DFT results

formula, symmetry, method, remark, energy of mixing from AgBSe2 and AgBTe2 in the I-42d structure [meV/atom]
Ag2B2Te3Se, "C2, monoclinic", r²SCAN, doubtful: the cell and its end members may not have kept one structure, 9.658